{"compound": "CdZnC4N4S4", "space_group": "I-4", "system": "neutral N-on-S antisite, 28-atom cell, from the pure elements", "method": "WC", "remark": "doubtful: it includes the strain energy of another functional's geometry", "defect formation enthalpy ΔHf [eV]": 1.98}
{"compound": "Ti3CN2", "space_group": "P21/m", "system": "neutral C vacancy, 24-atom cell, from the pure elements", "method": "DFT (LDA)", "defect formation enthalpy ΔHf [eV]": 1.06}
{"compound": "GaAlP2", "space_group": "P-4m2", "system": "neutral Al-on-Ga antisite, 32-atom cell, from the pure elements", "method": "SevenNet-l3i5+D3(BJ) (machine-learned potential)", "defect formation enthalpy ΔHf [eV]": -0.38}
{"compound": "GaAlO3", "space_group": "R32", "system": "neutral Ga vacancy, 40-atom cell, from the pure elements", "method": "MACE-MPA-0 (machine-learned potential)", "defect formation enthalpy ΔHf [eV]": 8.88}
{"compound": "Hf2ZrTiO8", "space_group": "Pm", "system": "neutral Hf interstitial, 24-atom cell, from the pure elements", "method": "SevenNet-l3i5 (machine-learned potential)", "defect formation enthalpy ΔHf [eV]": 1.69}
{"compound": "CdHfO₃", "space_group": "No. 155", "system": "neutral Hf_Cd, supercell size: 30 atoms, reference: pure elements", "method": "DFT (PBE)", "remark": "doubtful", "defect formation enthalpy ΔHf [eV]": -3.56}
{"compound": "HfZrSi2O8", "space_group": "I-4m2", "system": "neutral Si vacancy (site 2 of 2), 36-atom cell, from the pure elements", "method": "DFT (PBEsol)", "remark": "doubtful: it includes the strain energy of another functional's geometry", "defect formation enthalpy ΔHf [eV]": 15.28}
{"compound": "Al₂AsP", "space_group": "No. 156", "system": "neutral Liᵢ, supercell size: 36 atoms, reference: pure elements", "method": "PBE+D3(BJ)", "remark": "doubtful: it includes the strain energy of another functional's geometry", "defect formation enthalpy ΔHf [eV]": 0.46}
{"compound": "GeSi7", "space_group": "P-4m2", "system": "neutral O interstitial, under -3% of biaxial strain in the (001) plane, 32-atom cell, Si-rich", "method": "SevenNet-l3i5 (machine-learned potential)", "defect formation enthalpy ΔHf [eV]": -1.76}
{"compound": "GeSi₃", "space_group": "No. 156", "system": "neutral Va_Ge (site 1 of 3), 48-atom cell, Si-rich growth conditions", "method": "DFT (PBEsol)", "remark": "doubtful", "defect formation enthalpy ΔHf [eV]": 3.24}
{"compound": "TiTaMo₄", "space_group": "No. 38", "system": "neutral Mo_Ta, supercell size: 36 atoms, reference: pure elements", "method": "DFT (PBE)", "defect formation enthalpy ΔHf [eV]": 0.06}
{"compound": "In₄AlAsP₄", "space_group": "No. 8", "system": "neutral Al_P (site 1 of 4), supercell size: 30 atoms, reference: pure elements", "method": "SCAN", "remark": "doubtful: it includes the strain energy of another functional's geometry", "defect formation enthalpy ΔHf [eV]": 3.37}